Calculated properties

Crystal; Symmetry; Functional; Remark; Result
KNa2BP2; I4/mmm; r2SCAN; -; reciprocal of the direction-averaged inverse hole effective mass 0.992 m_0
ZrNb2ReS8; P3m1; r2SCAN+D3(BJ); "doubtful; without LO-TO splitting"; maximum zone-center phonon frequency (no LO-TO splitting) 408 cm^-1
Ge3S2Sn2Te3; Cm; PET-MAD-S 1.6 (machine-learned potential); without LO-TO splitting; maximum zone-center phonon frequency (no LO-TO splitting) 259 cm^-1
GaLiMg2S4; I-42m; PBE0; -; volume per atom 21.4 Å³ per atom